Calculated properties

crystal & space group & theory & remark & hole mass (harmonic mean over directions) [m_e] \\
\hline
Cu$_{4}$P$_{3}$Te$_{4}$ & P$\bar{1}$ & DFT (PBEsol) & doubtful: the gap is so narrow that the bands may be inverted & 0.424 \\